DFT results

RS-DDH run on AgNCO [P2₁/m, no. 11], antimony incorporated on the oxygen sublattice (Sb_{O}), 1 out of 8 (remark: doubtful: the result may have an error that comes from the set-up or the analysis) finished: maximum local spin moment = 0.133 Bohr magnetons
DD-r2SCANH run on Na₂AcYS₄ [P2/m, no. 10], phosphorus incorporated on the sulfur sublattice (P_{S}) (next to 2 Ac, 3 Na and 1 Y), 1 out of 16 (remark: doubtful: differences from other cells or methods may come from unequal k-meshes, smearings or other settings) finished: maximum local spin moment = 0.338 Bohr magnetons
DFT-PBEsol run on TiMn₂O₆ (101̄0) [P3̄1m, no. 162], 12.4 Å thick layer (remark: not the ground state) finished: maximum local spin moment = 2.428 Bohr magnetons
PBEsol+SOC run on Li₃CeSb₂ (101̄0) [P3̄m1, no. 164], 7.9 Å thick layer finished: maximum local spin moment = 0.781 Bohr magnetons, largest single-atom μ_orb (magnitude) = 0.850 Bohr magnetons
vdW-DF-cx+SOC run on KNaMnH₆ [F4̄3m, no. 216] finished: maximum local spin moment = 3.044 Bohr magnetons, largest single-atom μ_orb (magnitude) = 0.001 Bohr magnetons
mBEEF run on tetragonal SiS2 [I-42d], Ga substituting for Si, 1 in 8 finished: maximum local spin moment = 0.099 Bohr magnetons
DD-r2SCANH run on LuF₃ [Pm3̄m, no. 221], neutral lutetium self-interstitial (Luᵢ), cell size N_atoms = 32 (remark: doubtful: the result may have an error that comes from the set-up or the analysis) finished: maximum local spin moment = 0.121 Bohr magnetons
DFT-PBEsol run on KNaSmTaO₅ [P4/nmm, no. 129] finished: maximum local spin moment = 4.994 Bohr magnetons
mBEEF run on AlGeTe3, neutral Al vacancy in a sheet, 40-atom cell finished: maximum local spin moment = 0.221 Bohr magnetons
EV93 run on α-HoSF finished: maximum local spin moment = 3.790 Bohr magnetons
DFT-r2SCAN run on wolframite-type ScTaO4 [P2/c], Mo substituting for Ta, 1 in 4 (remark: doubtful) finished: maximum local spin moment = 0.569 Bohr magnetons
DFT-r2SCAN run on TiMnO₄ [Cccm, no. 66] finished: maximum local spin moment = 2.605 Bohr magnetons